crystal & symmetry & system & functional & remark & result & experiment \\
\hline
AgCu2I2Br2 & Cmm2 & 1 + 1 superlattice & rSCAN & doubtful: the average over energy may be far from the value at the Fermi level itself, and can even change the other way & DOS within ~0.4 eV of EF 0.804 states/eV per atom & - \\
orthorhombic Cu5 Mo1 Rh1 Ta1 & Amm2, No. 38 & superlattice with 1/1 periodicity & r2SCAN & - & mean Ta–neighbor distance (12 nearest neighbors) 2.674 Å & - \\
MoWB4 & R3m & 1 + 1 superlattice & r2SCAN & - & DOS within ~0.4 eV of EF 0.276 states/eV per atom & - \\
TaTiMn4B2 & Amm2 & 1 + 1 superlattice & mBEEF & doubtful: it includes the strain energy of another functional's geometry & formation energy from the elements -0.29 eV atom⁻¹ & - \\
TaNbTe4 & P3m1 & 2 + 2 superlattice & rVV10 & - & formation energy from the elements -0.30 eV atom⁻¹ & - \\
CsPbP & R3m & - & r2SCAN & - & mean atomic volume 35.9 A^3/atom & - \\
1T-palladium diselenide & - & - & mBEEF & - & calculated band gap Eg 0.00 eV & PdSe2 (distorted pyrite-type orthorhombic, Pbca): band gap = 0.4 eV \\
trigonal Cu1 Mn1 Na1 Se2 & P3m1, No. 156 & - & r2SCAN & - & formation energy from the elements -0.85 eV atom⁻¹ & - \\
orthorhombic Au2 Sc1 Ti1 & Pmm2, No. 25 & superlattice with 3/3 periodicity & PBEsol & - & magnetization M 0.18 Bohr magnetons per atom & - \\
tetragonal Ge1 La1 Ru1 & P4/nmm, No. 129 & - & MACE-MPA-0 (machine-learned potential) & - & formation energy from the elements -0.71 eV atom⁻¹ & - \\
orthorhombic Al1 Au1 Pt1 & Cmme, No. 67 & superlattice with 2/2 periodicity & r2SCAN & - & bulk modulus B0 171 GPa & - \\
tetragonal Au1 Ge1 Si1 Ti1 & P4/nmm, No. 129 & - & r2SCAN & - & 589 nm reflectivity 60.87 %; refractive index at 193 nm 1.336; extinction coefficient k at 193 nm 2.365 & - \\
orthorhombic Hf1 In1 Mg1 Zr1 & Pmma, No. 51 & superlattice with 1/1 periodicity & BLYP & doubtful: it includes the strain energy of another functional's geometry & formation energy from the elements -0.08 eV atom⁻¹ & - \\
monoclinic As1 B4 P2 Sb1 & Pm, No. 6 & superlattice with 1/1 periodicity & r2SCAN & - & hole effective mass (harmonic mean over directions) 0.317 m_e & - \\
trigonal C2 Ga1 In1 O2 Y2 & P3m1, No. 156 & superlattice with 1/1 periodicity & LDA & doubtful: it includes the strain energy of another functional's geometry & formation energy from the elements -1.39 eV atom⁻¹ & - \\
Y2AuPb & P21/m & - & PET-OMAD-S (machine-learned potential) & - & bulk modulus B0 69 GPa & - \\
orthorhombic Br1 Cl1 Cr1 F1 In1 & Pmmm, No. 47 & superlattice with 3/3 periodicity & r2SCAN & - & ρ 4.486 g/cm³; average nearest-neighbor distance ⟨dNN⟩ 2.492 Å; cell length a 3.960 Å; length of lattice vector b 5.363 Å; c-axis lattice parameter 15.75 Å; mean Br–neighbor distance (2 nearest neighbors) 2.710 Å & - \\
monoclinic Al1 Hf1 Zr1 & C2/m, No. 12 & superlattice with 2/2 periodicity & HSE06 & - & calculated band gap Eg 0.00 eV & - \\
rhombohedral Dy1 K1 O2 & R-3m, No. 166 & - & PBEsol & - & magnetization M 1.25 Bohr magnetons per atom & - \\
monoclinic ordered InSe0.5S0.5 & P2/m, No. 10 & superlattice with 1/1 periodicity & HSE06 & - & hole effective mass (harmonic mean over directions) 0.511 m_e; median optical transition energy 4.638 eV & - \\
tetragonal AmOCl (americium(III) oxychloride) & P4/nmm, No. 129 & - & PBEsol+U+SOC & - & highest spin moment of any atom 5.678 Bohr magnetons; magnitude of the largest atomic orbital magnetic moment 2.073 Bohr magnetons & - \\
wolframite-type magnesium wolframate & - & - & HSE06 & - & formation energy from the elements -2.45 eV atom⁻¹ & formation enthalpy = -345.2 kcal/mol (298 K) \\
orthorhombic Fe1 Hf2 Ni2 Ru1 V2 & Pmm2, No. 25 & superlattice with 2/2 periodicity & PBEsol & - & formation energy from the elements -0.27 eV atom⁻¹ & - \\
hexagonal Co1 In1 Ni2 Sb1 & P-6m2, No. 187 & - & r2SCAN & doubtful: it includes the strain energy of another functional's geometry & formation energy from the elements -0.01 eV atom⁻¹ & - \\
tetragonal Au2 Co1 Ni2 & I4mm, No. 107 & - & HSE06 & doubtful: it includes the strain energy of another functional's geometry & formation energy from the elements 0.02 eV atom⁻¹ & - \\
Cs2MnCdBr6 & P-6m2 & 2 + 2 superlattice & SOGGA & not the ground state & mean atomic volume 32.3 A^3/atom & - \\
tetragonal CoF2 (cobaltous fluoride) & P4_2/mnm, No. 136 & - & vdW-DF-cx & doubtful: it includes the strain energy of another functional's geometry & formation energy from the elements -1.75 eV atom⁻¹ & formation enthalpy = -671.5 kJ/mol, or -2.32 eV/atom (298.15 K) \\
orthorhombic Cr1 Fe1 Pt6 & Pmma, No. 51 & superlattice with 2/2 periodicity & PBEsol & doubtful & magnetocrystalline anisotropy K per atom (K > 0 for an easy axis) 0.305 meV per atom; magnetocrystalline anisotropy constant K (K > 0 for an easy axis) 3.396 MJ/m³ & - \\
tetragonal As1 Au4 K2 P1 & I-4, No. 82 & superlattice with 1/1 periodicity & HSE03 & - & calculated band gap Eg 1.25 eV & - \\
orthorhombic Al2 Lu1 Ni1 & Cmcm, No. 63 & - & SG4 & - & DOS within ~0.4 eV of EF 0.423 states/eV per atom & - \\
monoclinic Ba1 Ni1 Sn1 & C2/m, No. 12 & - & SevenNet-0 (machine-learned potential) & - & VRH shear modulus G 15.16 GPa; E_VRH 39.62 GPa; Poisson's ratio (Hill) 0.306; longitudinal wave velocity of the polycrystalline aggregate 2.971 km s⁻¹; S-wave velocity of the polycrystalline material 1.569 km s⁻¹; Debye characteristic temperature from elastic data 171.4 K & - \\
rhombohedral Ge1 Se1 Sn1 Te1 & R3m, No. 160 & - & WC & doubtful: it includes the strain energy of another functional's geometry & formation energy from the elements -0.26 eV atom⁻¹ & - \\